DFT results

TaW4 (space group I4/m) was studied in vdW-DF-cx, where its formation energy from the elements equals -0.08 eV atom⁻¹.